| Crystal | System | Functional | Remark | Co-adsorption energy of both molecules before reaction (negative if bound) [eV] | Reaction energy (from the separated reactants to the separated products) [eV] | Reaction energy (from the separated reactants to the separated products, at the best site found) [eV] | Reaction energy (from the separated reactants to the adsorbed products, before desorption) [eV] |
|---|---|---|---|---|---|---|---|
| SiO₂(101) surface in the α-cristobalite phase with a silanol number of 4.9 OH/nm² (single silanols) | etch step (*CH2)2(*O)SiF + HF(g) + H2O(g) → (*CH2)2SiF2 + *OH + H2O(g) (HF breaking the Si-O back bond, with H2O as the proton's relay; CH2 in place of two of the site's O neighbours), periodic slab with a lateral area of 1.63 nm² | r2SCAN+rVV10 | not checked against measurements | -1.40 | -0.02 | -0.18 | -0.72 |